DFT results

Crystal; Case; Theory; Shortest Br_ads–Ru_surf bond distance [Å]
Br2 adsorption complex on clean Ru(0001); coverage 0.99 per nm², reacted: split into 2 × Br (on Ru), 1 Br-Br bond opened; RPBE; 2.63